First-principles data

When strontium hafnium sulfide (Sr2HfS4) (Pbam) (-0.5% strain applied along the [010] axis) is calculated with PBEsol (remark: doubtful), the relative permittivity εr (electronic contribution, averaged over directions) is 6.284 and the zero-frequency electronic refractive index (directional average) is 2.507.